Computed values

compound & symmetry & system & method & remark & result \\
\hline
P(ads) on the Si-terminated (011) face of PtSi & - & axes b < a < c, 1.3 P atoms/nm², most stable site & rev-vdW-DF2 & - & smallest of the three phosphorus vibration frequencies in the rigid-lattice approximation 119 1/cm; middle of the three vibrational frequencies of P (host atoms fixed) 215 1/cm; P vib. freq. (fixed host, max. of 3 modes) 325 1/cm \\
diamond cubic silicon & Fd-3m & Se$_\text{Si}$-Au$_\text{Si}$ pair, minimum-energy configuration at every charge state & HSE & the spin is unsure & lowest eigenvalue of the elastic dipole tensor in charge state +1, with the Fermi level at the VBM (positive for lattice expansion) 3.0 eV; second-largest principal value of the elastic dipole tensor P$_{ij}$ at q = +1 with the Fermi level at the valence band edge (positive sign for expansion) 3.0 eV; maximum eigenvalue of the elastic dipole tensor P$_{ij}$ for q = +1 and E$_{F}$ = E$_{VBM}$ (positive = expansive) 10.5 eV \\
Ag on Ru's site in amorphous Ru46W28N26 & - & mean over sites & PBEsol on r²SCAN geometries & not checked against measurements; a learned potential made the glass; only 2 sites gave a value & E$_{sub}$ (vs. bulk Ag and bulk Ru) 1.07 eV \\
amorphous SiO$_{2}$ after drying, with 1.4 free OH/nm² and exposed, strained Si centers & - & surface Si atom (bonded to 4 O, and to O of the adsorbate; 1.5 Å below the adsorbate-free surface's top heavy atom) beside intact adsorbed Si(OEt)4, surface concentration Γ = 0.69 nm⁻² & r²SCAN ΔSCF on r²SCAN+rVV10 geometries & its lab check passed, but had no case like this; one small patch, and a learned potential made the glass; the surface is metastable, as it has a lower form; at best metastable, as a reacted form is lower & Si 2p3/2 binding energy (referenced to the vacuum level of the adsorbate-free surface, calibrated to one measured line) 109.44 eV; Si 2p3/2 core-level shift with respect to the substrate line 0.63 eV; initial-state Si 2p3/2 chemical shift referenced to the substrate signal 0.93 eV; core-hole screening contribution to the Si 2p3/2 BE shift relative to the substrate signal -0.30 eV \\
In-Ga-Zn oxide (amorphous, 3:1:1 metal atomic ratio) & - & Zn atom (bonded to 4 O; 2.77 Å from the defect) at an O vacancy with one H 4.0 Å away (charge -1; as H on metal; the missing O was bonded to 2 In and 2 Zn; the metals nearest to the vacant site are Ga at 1.6 Å, In at 1.6 Å, Zn at 2.1 Å, Ga at 3.2 Å and Zn at 3.4 Å) & HSE06 on r²SCAN geometries & such values missed their lab check; a learned potential made the glass; it may ionize in a larger cell; metals trap two of the electrons, and in HSE06 such forms are almost never as stable as charge +1 & ⁶⁷Zn quadrupolar coupling constant C_Q 31.6 MHz \\
cubic Cu (copper) & Fm-3m & In randomly substituted for Cu, N$_{defects}$/N$_{sites}$ = 25.0/100 & GGA-PBEsol & the lattice partly rebuilt itself on relaxing; a cell changed shape, which a film might not allow & d$_{min}$(In–In) 2.80 Å; d$_{min}$(In–Cu) 2.48 Å; d$_{min}$(Cu–Cu) 2.35 Å \\
reaction SiH3Cl* → SiH3* + Cl* on Si-terminated tetragonal MoSi2(112) precovered with 3.6 (Cp) per nm² & - & surface cell area 1.65 nm² & RPBE//rev-vdW-DF2 & the barrier may be too high, as the path starts above the reactants' lowest state; the layer rearranges into a higher form than its reference, and a lower one may exist; the search may have missed a lower arrangement of the layer; the reactant is unbound in this method, so this means little & E$_{a}$ from the adsorbed reactant 1.87 eV \\
fluorinated wz-ZnO(10-10), 11.9 F nm⁻² & - & ligand transfer F* + SiI4 → I* + SiFI3, which hands I to a top Zn atom (originally bonded to 4 F and 1 O), 1.34 nm² surface cell & r²SCAN+rVV10 & not checked against measurements; the surface is metastable, as it has a lower form & pre-reaction adsorption energy, negative for a bound state -0.71 eV; ΔE$_{rxn}$ (separated reactants → separated products) -1.37 eV; E(adsorbed products) − E(separated reactants) -1.99 eV; E$_{des}$(product) 0.62 eV \\